Calculated properties

At the rev-vdW-DF2//r2SCAN+rVV10 level, trichloro(cyclopentadienyl)hafnium adsorbed on a full inhibitor layer of aniline (bound by aniline → C6H6N* + ½ H2; 2.7 per nm²) on clean W(110) (cell footprint 1.48 nm²) (remark: not checked against measurements) shows an energy of molecular adsorption, with negative values meaning bound of -0.66 eV. According to ωB97M-V//r2SCAN+rVV10, bis(ethylcyclopentadienyl)ruthenium adsorbed on a full inhibitor layer of (tert-butyl)(dimethylamino)dimethylsilane (bound by SiMe2(tBu)(NMe2) + H* → SiC6H15* + C2H7N; 2.1 per nm²) on amorphous SiO2 with 4.1 OH per nm² (1.45 nm² cell) (remark: not checked against measurements; one patch of a glass that a learned potential made; the slab has a lower form) has an energy of molecular adsorption, with negative values meaning bound of -0.95 eV. According to rev-vdW-DF2//r2SCAN+rVV10, tetraisopropoxohafnium adsorbed on a full inhibitor layer of aniline (bound by aniline + OH* → C6H6N* + H2O; 4.2 per nm²) on amorphous HfO2 with 6.7 OH per nm² (1.19 nm² cell) (remark: not checked against measurements; crowded by its periodic images; one patch of a glass that a learned potential made) has an energy of molecular adsorption, with negative values meaning bound of -0.88 eV.